DFT results

Au₅Sn₂ (C2/m) by r2SCAN meta-GGA => D_calc 13.76 g/cm³, decomposition energy (negative if stable) 37 meV atom⁻¹, cohesive energy Ec 3.41 eV per atom, electronic density of states at the Fermi level N(EF) 0.30 per eV per atom
monoclinic Cu₂GeS₃ by HSEsol => magnetic moment 0.00 μB/atom
Ba₂CrMoO₆ (I4/mmm) by r2SCAN+U => maximum on-site magnetic moment 2.38 Bohr magnetons, magnetization 0.00 T, FM stabilisation energy against the most favourable competing order -73 meV per magnetic atom
corundum-type Mg₄Ta₂O₉, (101̄2) slab by r2SCAN meta-GGA => E_surf 1.27 J m⁻²